r2SCAN+rVV10 run on MgRh2Se4 in Fd-3m, (100) surface finished: γ_surf = 0.93 J m-2